Mg3Rh2PdSn3 [P-62m] by DFT-r2SCAN → hyperbolic bandwidth 0.00 eV, mean imaginary part of the interband dielectric function from 800 to 2500 nm 38